Within HISS, substitutional phosphorus on the oxygen site in OZn (N↑ − N↓ equivalent to 1 μB at q = +4 and 0 μB at q = +3) (remark: it has rearranged away from the named sites; one charge is never the lowest (negative U); the same atoms are lower as another defect; an unsure charge correction; one vibration describes it poorly; from an extrapolated curve; such barriers missed their lab check, and real ones can be far lower) is found to have a classical electron trapping barrier from configuration-coordinate potential energy curves, defect charge +4 before capture of 0.36 eV.
Within r2SCAN, the vacancy–vacancy complex (Va(Hf)–Va(O)) in monoclinic HfO2 (3-fold Hf-coordinated O site, mean distance 2.08 Å, total magnetic moment 0 μB for q = -2 and 1 μB for q = -3, metastable configuration for q = -2) (remark: the host also self-traps holes; such barriers missed their lab check, and real ones can be far lower) is found to have a classical barrier to hole trapping by the defect in charge state -3, from configuration-coordinate curves of 2.15 eV and an Eb (Marcus), hole capture, q = -3 of 2.15 eV.